Simulation summary

With r2SCAN+D3(BJ), we obtain for Si substituting for Bi in Bi2Ge3O9 (P63/m) (1 in 4) a net spin moment of the cell of 1 μB and a largest spin moment on one atom of 0.169 μB.
Calculations on a neutral Mn-on-Ac antisite in Ac2ZnMnO6 (C2/m) (30-atom cell) with r2SCAN+rVV10 yield a net spin moment of the cell of 13 μB and a largest spin moment on one atom of 3.472 μB.
With r2SCAN+D3(BJ)-ATM, we obtain for the V_P^0 defect in CaTiP2O8 (C2/m) (36-atom simulation cell) a net spin moment of the cell of 1 μB and a largest spin moment on one atom of 0.303 μB.
With optB86b-vdW+U, we obtain for the Se_Ge defect in orthorhombic copper metagermanate (doped with 25% selenium) (remark: not the ground state) a net spin moment of the cell of 4 μB and a largest spin moment on one atom of 0.782 μB.
Calculations on a neutral Te vacancy in CsCrTe2 (R-3m) (28-atom cell) with r²SCAN yield a net spin moment of the cell of 23 μB and a largest spin moment on one atom of 3.719 μB.
Calculations on the V_Ba^0 defect in BaSrSi (F-43m) (24-atom simulation cell) with GGA-PBEsol (remark: doubtful: the moment doesn't fit the electron count, so bands are partly filled on this k-mesh) yield a net spin moment of the cell of 0.638 μB and a largest spin moment on one atom of 0.060 μB.
With r2SCAN+rVV10, we obtain for the Sb_Te defect in InBiTe (Pnma) (substituted fraction x = 1/8) (remark: doubtful) a net spin moment of the cell of 0.326 μB and a largest spin moment on one atom of 0.068 μB.
With AM05, we obtain for the As_O defect in rhombohedral lanthanum aluminium oxide (R-3c) (substituted fraction x = 1/24) a net spin moment of the cell of 1 μB and a largest spin moment on one atom of 0.295 μB.
With optPBE-vdW, we obtain for the Hf_Nb defect in KNaLaNbO5 (P4/nmm) (substituted fraction x = 1/4) a net spin moment of the cell of 1 μB and a largest spin moment on one atom of 0.080 μB.
With GGA-PBEsol, we obtain for As substituting for Se in MgCd2SSe2 (Imm2) (1 in 10) (remark: doubtful: the moment doesn't fit the electron count, so bands are partly filled on this k-mesh) a net spin moment of the cell of 0.780 μB and a largest spin moment on one atom of 0.224 μB.
With r²SCAN, we obtain for the Se_I defect in BaTeI (C2/m) (substituted fraction x = 1/10) (remark: doubtful) a net spin moment of the cell of 0.500 μB and a largest spin moment on one atom of 0.044 μB.
With TASK, we obtain for a neutral P vacancy in CeRu4P12 (Im-3) (34-atom cell) a net spin moment of the cell of 1.056 μB and a largest spin moment on one atom of 0.646 μB.